When VCoB8 in Fdd2, #43 is calculated with DFT-r2SCAN, the E_f is -0.19 eV per atom.
When Mn3V3O8 in C2/m, #12 is calculated with DFT-r2SCAN, the E_f is -2.38 eV per atom.
When K2OsTaO6 in Fm-3m, #225 is calculated with DFT-r2SCAN, the E_f is -2.19 eV per atom.
We ran r²SCAN+U on Mn2HF3 in Cc, #9 and found that its E_f is -2.19 eV per atom.